First-principles data

Crystal; System; Theory; Result
tetragonal (P42/nmc) HfO2 with Y on 9.38% of the cation sites and V on 9.38% of the cation sites; stress-free, one quasi-random Hf26Y3V3O64 cell; r2SCAN+rVV10; "effective coordination number of Y 7.5; mean bond length around Y 2.303 Å; effective coordination number of Hf 6.4; mean bond length around Hf 2.124 Å; effective coordination number of V 4.0; mean bond length around V 1.757 Å"
monoclinic HfO2 (P21/c) alloyed with Y and W at 6.25% and 3.12% of the metal sites, respectively; stress-free, one quasi-random Hf29Y2WO64 cell; r2SCAN+rVV10; "effective coordination number of Y 6.7; mean bond length around Y 2.246 Å; effective coordination number of Hf 6.7; mean bond length around Hf 2.126 Å; effective coordination number of W 6.2; mean bond length around W 1.966 Å"
Y/Nb-codoped HfO2 in the antipolar Pbca phase, 6.25 cation% Y and 6.25 cation% Nb; clamped to the polar phase's (001) plane at +2% biaxial strain, in its own lowest orientation, one quasi-random Hf28Y2Nb2O64 cell; r2SCAN+rVV10; "effective coordination number of Y 6.8; mean bond length around Y 2.278 Å; effective coordination number of Hf 6.8; mean bond length around Hf 2.148 Å; effective coordination number of Nb 6.6; mean bond length around Nb 2.063 Å"